DFT results

Te2AsPS in C2/m, #12 by HSE06+D3(BJ) => theoretical energy band gap 0.80 eV
Rh8Ru (100) in I4/mmm, #139, 8.0-Å-thick slab by HSE => electronic density of states near the Fermi level (within about 0.2 eV) 0.771 states/eV per atom
Zn2SrGeSi (100) in I4mm, #107, 6.5-Å-thick slab by GGA-PBEsol (remark: doubtful) => electronic density of states near the Fermi level (within about 0.2 eV) 0.460 states/eV per atom
NpH3 in P-3m1, #164, Y replacing Np (Y_Np), 1 in every 12 substituted by r²SCAN (remark: doubtful: it includes the strain energy of another functional's geometry) => substitutional energy -0.74 eV
YSc6Se7S in Pmm2, far pair by HSE => electronic density of states near the Fermi level (within about 0.4 eV) 0.337 states/eV per atom
Nb2Ta4C5 (110) in C2/m, #12, 4.5-Å-thick slab by HSE => theoretical energy band gap 0.00 eV
CoZrTiSi2 in F222, #22 by DFT-LDA => electronic density of states near the Fermi level (within about 0.4 eV) 0.972 states/eV per atom, spin polarization near the Fermi level 8.79 %, largest local magnetic moment (spin contribution) 0.415 μ_B
BiCuSrSe3 (010) in P21/m, #11, 4.1-Å-thick slab by HSE => electron affinity (EA) 2.92 eV
Al3CuRu (110) in I4mm, #107, 8.8-Å-thick slab by MACE-MPA-0 (machine-learned potential) => surface formation energy 1.21 J m⁻²
Ni4Pt2Co, (100) film, ≈8-Å-thick layer with the outermost Pt substituted by Au, indices in the ordered crystal's lattice basis by GGA-PBEsol => theoretical energy band gap 0.00 eV
SnGeBi4Te8 in P2/m, #10 by r2SCAN+rVV10 => formation energy from the elements -0.23 eV per atom
AlIn4P2Sb3 (010) in Cm, #8, 6.5-Å-thick slab by EV93 => theoretical minimum direct energy gap 0.741 eV